Calculated properties

When LiTaO3 (R3c) is measured, the smallest direct gap is 4.9 eV (298 K). LiTaO3 in R-3c was studied in HSE06@PBE, where its computed min. direct gap equals 5.141 eV.
GaScO3 in R32 was studied in PBEsol, where its computed min. direct gap equals 3.893 eV.